First-principles data

Si(110), with one H on each top Si atom, etch step (*Si)(*SiH)SiF2 + F(g) → (*SiH)SiF3 + *Si• (F• breaking the Si-Si back bond; once the site has reacted with 1 HF), 1.25 nm² cell | r2SCAN+rVV10 | r(Si–F) for the newly formed bond, product: 1.58 angstrom